First-principles data

formula  case  theory  remark  cation–anion polar displacement along the film normal in cation plane 8 [Å]
shorted metal-ferroelectric-metal structure of Pca2_1 Hf0.5Zr0.5O2(001) with Mo(110) as top and bottom electrodes  8 cation planes thick, ordered alloy, bcc Mo strained to fit the film, abrupt single-domain model, polarization counted from cubic fluorite, with 1/2 O added for each outermost cation at its top interface, polarized toward the top interface, planes counted from the interface that the polarization points away from  r²SCAN+rVV10  not checked against measurements  0.28
shorted metal-ferroelectric-metal structure of Pca2_1 Hf0.5Zr0.5O2(001) with W(110) as top and bottom electrodes  8 cation planes thick, ordered alloy, bcc W strained to fit the film, abrupt single-domain model, polarization counted from cubic fluorite, with Nb in place of all the outermost cations and 1/2 O added for each outermost cation at its top interface, polarized toward the top interface, planes counted from the interface that the polarization points away from  r²SCAN+rVV10  not checked against measurements  0.40